Within r²SCAN+rVV10, SiCl2-adsorbed α-quartz SiO2 (0001) surface, 9.7 geminal silanol groups/nm² (molecularly adsorbed at 0.70 per nm²) is found to have a deformation energy of the substrate of 0.46 eV, an adsorbate distortion energy of 0.11 eV, an interaction energy between the distorted adsorbate and distorted surface of -1.40 eV, an E_ads,nl (nonlocal dispersion part of the adsorption energy) of -0.26 eV, a zero-point energy change upon adsorption (ΔZPE) of 0.03 eV and a maximum harmonic frequency of the adsorbate of 451 cm⁻¹.